DFT results

adsorbate-free Co(0001), surface Co atom (bonded to 9 Co, and to C of the adsorbate; level with the adsorbate-free surface's top heavy atom) beside reacted thiophene (rearranged), θ = 1.19 nm⁻²
functional: r2SCAN ΔSCF on r2SCAN+rVV10 geometries
remark: its lab check passed, but had no case like this; its calibration, in a metal, may not carry over; other products may be lower; about the mean of a spin-split line
core-level Co 2p3/2 binding energy (from the Fermi level, calibrated to one measured line): 778.41 eV

bare CoSi2(111), ending in a Si-Co-Si trilayer, Co atom (bonded to 7 C, and to Si of the surface) of intact adsorbed CoCp(CO)2, coverage 0.91 per nm²
functional: RPBE ΔSCF on r2SCAN+rVV10 geometries
remark: its lab check passed, but had no case like this; partly dissociated, with a bond stretched by over 18%; its calibration, in a metal, may not carry over; less sure for a transition metal in a compound
core-level Co 2p3/2 binding energy (from the Fermi level, calibrated to one measured line): 779.58 eV